Zr6HfAl (space group P-6m2), on the lattice of Ti6HfAl by r²SCAN -> density of states within about 0.2 eV of the Fermi level 0.570 states/eV per atom